Computed values

SiF4(ads) → SiF3(ads) + F(ads) on NbSi2(10-12) (Si termination, Cl precoverage 5.2 nm⁻²) (A = 1.53 nm²) was studied in harmonic transition-state theory on rev-vdW-DF2 (remark: this method missed its lab check on clean surfaces' barriers), where its lg(k_fwd/s⁻¹) at 200 °C equals 0.0, its lg(k_fwd/s⁻¹) at 300 °C equals 2.1, its lg(k_fwd/s⁻¹) at 400 °C equals 3.5, its log10(k_rev/s⁻¹) at 300 °C, per site at unit coverages equals 0.0 and its log10 of the probability of reaction per impinging gas molecule at 300 °C, provided the layer does not block it equals -11.1.
Within harmonic transition-state theory on RPBE//rev-vdW-DF2, the reaction Hf(HF)(NH)F* → Hf(NH)F* + HF* on Hf/N-terminated HfN(100) (remark: freeing the products takes more than this barrier; a reactant or product has no intact minimum) is found to have a lg(k_fwd/s⁻¹) at 200 °C of 11.1, a lg(k_fwd/s⁻¹) at 300 °C of 11.4 and a lg(k_fwd/s⁻¹) at 400 °C of 11.6.
the dissociation of adsorbed Ir(CH2CHCH2)3 into adsorbed Ir(CH2CHCH2)2(CH2CHCH) and H on CO-precovered Ir(111) (5.6 CO per nm²) (A = 1.61 nm²) was studied in harmonic transition-state theory on RPBE//rev-vdW-DF2 (remark: the barrier may be too high, as the path starts above the reactants' lowest state; may be too fast, as any rise to the separated fragments isn't counted; the reactant is unbound in this method, so this means little), where its lg(k_fwd/s⁻¹) at 200 °C equals 2.7, its lg(k_fwd/s⁻¹) at 300 °C equals 4.5 and its lg(k_fwd/s⁻¹) at 400 °C equals 5.7.
Within harmonic transition-state theory on RPBE//rev-vdW-DF2, the reaction N2H4* → NH2NH* + H* on Ru(0001) precovered with 2.0 CH2CHCHCH2 per nm² (1.02 nm² cell) is found to have a lg(k_fwd/s⁻¹) at 200 °C of 7.0, a lg(k_fwd/s⁻¹) at 300 °C of 8.1, a lg(k_fwd/s⁻¹) at 400 °C of 8.9 and a log10(k_rev/s⁻¹) at 300 °C, per site at unit coverages of 2.2.
Within harmonic transition-state theory on r2SCAN+rVV10//rev-vdW-DF2, the reaction SiH4* → SiH3* + H* on Si-terminated C54-TiSi2(111) precovered with 3.9 (Cp) per nm² (A = 1.82 nm²) (remark: the same calculation in rev-vdW-DF2 missed its lab check on clean surfaces' barriers; the layer has a lower arrangement that the search missed; the saddle has no imaginary mode on a rigid slab; the barrier may be too low, as DFT didn't follow the whole path) is found to have a lg(k_fwd/s⁻¹) at 200 °C of 3.4, a lg(k_fwd/s⁻¹) at 300 °C of 4.5, a lg(k_fwd/s⁻¹) at 400 °C of 5.3 and a log10 of the probability of reaction per impinging gas molecule at 300 °C, provided the layer does not block it of -7.2.
OH(ads) → H(ads) + O(ads) on Mo3Si(110) (Si termination) with 17.7 O nm⁻² preadsorbed (A = 1.35 nm²) was studied in harmonic transition-state theory on rev-vdW-DF2 (remark: this method missed its lab check on clean surfaces' barriers; the surface itself rearranges; the layer rearranges into a lower form than its reference; the layer has a lower arrangement that the search missed; the barrier may be too high, as the path starts above the reactants' lowest state; counts from the reactant's rearranged layer; the top may be too high, as its layer is in a higher form than the reactant's; may include a further rebuilding of the surface; may be too fast, as any rise to the separated fragments isn't counted), where its lg(k_fwd/s⁻¹) at 200 °C equals -15.9, its lg(k_fwd/s⁻¹) at 300 °C equals -11.0 and its lg(k_fwd/s⁻¹) at 400 °C equals -7.5.
the reaction MoCp(CO)* → Mo(Cp)* + CO* on Mo(111) was studied in harmonic transition-state theory on optB88-vdW//rev-vdW-DF2 (remark: the same calculation in rev-vdW-DF2 missed its lab check on barriers; an adsorbate's ring lies on the surface, and has nearly left its metal), where its lg(k_fwd/s⁻¹) at 200 °C equals 11.8, its lg(k_fwd/s⁻¹) at 300 °C equals 12.1 and its lg(k_fwd/s⁻¹) at 400 °C equals 12.2.
the reaction Rh(EtCp)(cod)* → Rh(cod)* + (EtCp)* on Rh(211) precovered with 7.9 NH per nm² (1.78 nm² cell, cod: 1,5-cyclooctadiene) was studied in harmonic transition-state theory on rev-vdW-DF2 (remark: this method missed its lab check on clean surfaces' barriers; only an estimate, as no saddle converged; may be too fast, as any rise to the separated fragments isn't counted), where its lg(k_fwd/s⁻¹) at 200 °C equals 1.0, its lg(k_fwd/s⁻¹) at 300 °C equals 3.0 and its lg(k_fwd/s⁻¹) at 400 °C equals 4.4.